Simulation summary

| compound | symmetry | case | theory | remark | shortest Co–Al bond length at peak stress among bonds present in the unstrained crystal [angstrom] | largest separation of initially neighbouring cobalt and aluminum atoms at the highest stress reached [angstrom] | smallest cobalt–cobalt separation at maximum stress between atoms that were neighbours at zero strain [angstrom] | longest Co–Co bond length at peak stress (bonds as defined in the unstrained crystal) [angstrom] | smallest aluminum–aluminum separation at maximum stress between atoms that were neighbours at zero strain [angstrom] | longest Al–Al bond length at peak stress (bonds as defined in the unstrained crystal) [angstrom] |
|---|---|---|---|---|---|---|---|---|---|---|
| CoAl | Pm-3m | in tension along [110], other stresses relaxed | r²SCAN | run without spin, though a magnetic state lies lower at the highest stress; past the first instability in r2SCAN | 2.39 | 2.84 | 2.72 | 3.17 | 2.72 | 3.17 |